Simulation summary

| Compound | Space group | System | Theory | Remark | Surface energy per unit area [J/m2] |
|---|---|---|---|---|---|
| Fe5Sn | P-3m1 | (10-10) surface, 14.2 Å thick | SOGGA | doubtful: it includes the strain energy of another functional's geometry | 2.41 |